amorphous In-Ga-Zn oxide (In:Ga:Zn = 3:1:1), O atom (of a hydroxyl; neighbours Zn at 2.12 Å (which has 4 O), In at 2.22 Å (6 O), In at 2.23 Å (5 O); H at 0.975 Å; 0.97 Å from the defect) at interstitial H (charge +1; as a hydroxyl; nearest metals In at 2.5 Å, Zn at 2.6 Å, In at 2.8 Å, In at 2.8 Å and Zn at 2.8 Å), 1 eV broadening, energy scale calibrated to ZnO's measured peak / r²SCAN with half a core hole (remark: not checked against measurements; a learned potential made the glass; includes a lasting rearrangement of the glass) / peak cross-section of the O K-edge absorption (1st of 3 peaks) 1.04 Mb / peak cross-section of the O K-edge absorption (2nd of 3 peaks) 0.87 Mb / peak cross-section of the O K-edge absorption (3rd of 3 peaks) 1.15 Mb
Cu2O(100) with 5.6 bridging OH per nm² (a model of copper's native oxide), reaction Ru(tmm)(CO)3 → Ru(tmm)(CO)2* + CO (Ru(tmm)(CO)3 = tricarbonyl(trimethylenemethane)ruthenium) at a full inhibitor layer of ethanol (bound by EtOH + OH* → C2H5O* + H2O; 5.6 per nm²), less one molecule per cell,, 1.43 nm² cell / r²SCAN+rVV10 (remark: not checked against measurements) / transition-state energy (relative to the separated reactants) 1.65 eV / activation barrier (from the adsorbed state) 2.29 eV / shift of the transition-state energy by the inhibitor (inhibited less uninhibited surface, each at its best site) 1.19 eV / reaction energy (from the separated reactants to the adsorbed products) 0.49 eV / reaction energy (from the separated reactants to the separated products) 1.90 eV
non-crystalline InGaZnO4 carrying 6.9 OH per nm² of surface, Cl atom (bonded to B; accepting 2 H bonds from O) of intact adsorbed BCl3, coverage 0.86 × 10¹⁴ cm⁻² / PBEsol ΔSCF on r²SCAN+rVV10 geometries (remark: its lab check passed, but had no case like this; one small patch, and a learned potential made the glass; the surface is metastable, as it has a lower form; a bond of the surface opens) / core-level Cl 2p3/2 binding energy (from the vacuum level of the adsorbate-free surface, calibrated to one measured line) 204.04 eV
the gas-phase dissociative ionization e⁻ + FeOCl2 → FeCl2 + O⁺ + 2 e⁻ / ωB97M-V//ωB97X-D3(BJ) (remark: not checked against measurements; the double hybrid and the other functionals disagree) / thermochemical threshold energy at 0 K 15.60 eV
SiOCH, modeled as methylated amorphous SiO2 with 2.8 Si-CH3 and 1.4 OH per nm², reaction Ru(acac)2(CO)2 → Ru(acac)2(CO)* + CO (Ru(acac)2(CO)2 = bis(acetylacetonato)dicarbonylruthenium) at a full inhibitor layer of (dimethylamino)trimethylsilane (bound by SiMe3(NMe2) + H* → SiC3H9* + C2H7N; 0.7 per nm²), A = 1.45 nm², P = 10 Pa / transition-state theory on rev-vdW-DF2//r²SCAN+rVV10 (remark: not checked against measurements; one patch of a glass that a learned potential made; the slab may have a lower form; with estimated vibrations) / log10 of the net rate per site in s⁻¹, ignoring competing reactions (150 °C) -20.0 / log10 of the net rate per site in s⁻¹, ignoring competing reactions (250 °C) -16.8 / log10 of the net rate per site in s⁻¹, ignoring competing reactions (350 °C) -14.6
gaseous MoOS⁻, quartet, anion of: oxosulfidomolybdenum / r²SCAN-D4//ωB97X-D3(BJ) (remark: the doublet is spin-contaminated, so the true gap may differ much) / electronic energy of the doublet relative to the quartet 0.39 eV
aqueous [VO2(H3PO4)(H2O)3]⁺, octahedral, singlet, ligand bound by 1 phosphoryl O, protonated at phosphoryl O ×3; ligand, in any protonation state: phosphate / ωB97M-V/SMD//B3LYP-D4 with 12 explicit outer waters (remark: a species often fell apart among outer waters) / total intrinsic atomic orbital charge on the outer waters 0.54 e
the gas-phase dissociation SiH2(NEtMe) → SiH(NEtMe) + H / B2GP-PLYP-D3(BJ)//ωB97X-D3(BJ) (remark: not checked against measurements) / bond dissociation energy at 0 K 2.13 eV
a-In–Ga–Zn–O with cation ratio In:Ga:Zn = 2:1:2, In atom (bonded to 5 O; 3.79 Å from the defect) at interstitial H (charge -1; as a hydroxyl; nearest metals In at 2.6 Å, In at 2.6 Å, Zn at 2.7 Å, Zn at 2.8 Å and Zn at 3.0 Å) / r2SCAN (remark: such values missed their lab check, which had only other elements; a learned potential made the glass; it may ionize in a larger cell; metals trap two of the electrons, and in HSE06 such forms are almost never as stable as charge +1; includes a lasting rearrangement of the glass; the sign means little, as η is near 1) / quadrupole coupling C_Q of ¹¹⁵In -210 MHz / field-gradient asymmetry η 0.90
amorphous indium-gallium oxide (2:1 In:Ga), O atom (bonded to 3 In; 3.09 Å from the defect) at an O vacancy (charge 0; the missing O was bonded to 1 In and 2 Ga; nearest metals Ga at 2.0 Å, In at 2.1 Å, Ga at 2.3 Å, In at 2.4 Å and In at 3.2 Å) / r2SCAN (remark: not checked against measurements; a learned potential made the glass; with the core hole its sign may differ) / initial-state O 1s binding-energy shift (relative to its element's mean in the defect-free film) -0.05 eV / initial-state O 1s binding-energy shift (relative to the same atom without the defect) 0.10 eV
the reaction Al(CH3)2* + TiCl4* → Al(CH3)2Cl* + TiCl3* on Al-terminated γ-TiAl(110) / rev-vdW-DF2 (remark: this method missed its lab check; only an estimate, as no saddle converged) / activation barrier from the separately adsorbed reactants 0.39 eV
Si(111), with one H on each top Si atom, band of the bend of SiH bonded to three Si (10 modes per cell) at the reacting site before the step Si-H* + Hf(NEtMe)4 → Si-Hf(NEtMe)3* + HNEtMe, 1.2 nm² cell / r²SCAN+rVV10 / harmonic wavenumber of the band's lowest mode 622 cm-1 / harmonic wavenumber of the band's highest mode 638 cm-1
Al(C2H5)2* → Al(C2H5)* + C2H5* on Al-terminated θ-CuAl2(001) / harmonic transition-state theory on optB88-vdW//rev-vdW-DF2 (remark: the same calculation in rev-vdW-DF2 missed its lab check on barriers) / log10 of the forward rate constant in s⁻¹ (200 °C) 11.9 / log10 of the forward rate constant in s⁻¹ (300 °C) 12.0 / log10 of the forward rate constant in s⁻¹ (400 °C) 12.1 / log10 of the backward rate constant in s⁻¹ (300 °C, per site at unit coverages) 9.2
ZnO, nitrogen-on-oxygen substitution, charge state -1, free-carrier scattering neglected, defect concentration 1 × 10²⁰ cm⁻³, directionally averaged / HSE06 (partly with r²SCAN force constants) + T-matrix and Boltzmann transport (remark: the same calculation in r2SCAN missed its lab check on dopants that give free carriers; the defect's scattering is probably a little low) / lattice thermal conductivity at 200 K 86.0 W/(m K) / lattice thermal conductivity at 400 K 35.5 W/(m K) / lattice thermal conductivity at 600 K 21.3 W/(m K)
fluorinated β-Ga2O3 (010) surface with an F coverage of 11.6 nm⁻², reaction Ga* + 3 F* + HNMe2(g) → Ga vacancy + GaF2(NMe2)(g) + HF(g) at a top Ga atom (originally bonded to 3 F and 2 O), in-plane supercell area: 1.37 nm2 / rev-vdW-DF2//r²SCAN+rVV10 (remark: r2SCAN+rVV10 missed its lab check on which materials etch; the surface is metastable, as it has a lower form) / overall reaction energy per atom removed 4.17 eV
extrinsic stacking fault on (1 1 1) with displacement vector 1/6[1 1 -2] on each of two planes in fcc Rh / r2SCAN / excess volume per area 0.01 Å / shortest Rh-Rh distance 2.68 Å